{"formula": "bare W(110) vs. amorphous Si3N4, NH2 and NH densities 4.3 and 4.3 nm⁻²", "case": "initial uptake of trichloro(cyclopentadienyl)hafnium after the inhibitor bis(dimethylamino)dimethylsilane (100 Pa; a full layer wherever it stays), at 10 Pa precursor", "xc": "transition-state theory on rev-vdW-DF2//r²SCAN+rVV10 (no better than guessing on published processes)", "remark": "this method missed its lab check on sticking probabilities; first steps on ideal surfaces, not a film's selectivity; one patch of a glass that a learned potential made; the limits are for a further step that takes 1 s or no time; the slab has a lower form; this approach missed its lab check on selectivity; uptake on W(110) may be too high", "lower limit of log10 of the uptake rate on W(110) over that on Si3N4 (150 °C)": -16.3, "lower limit of log10 of the uptake rate on W(110) over that on Si3N4 (250 °C)": -12.9, "upper limit of log10 of the uptake rate on W(110) over that on Si3N4 (150 °C)": -15.0, "upper limit of log10 of the uptake rate on W(110) over that on Si3N4 (250 °C)": -11.8}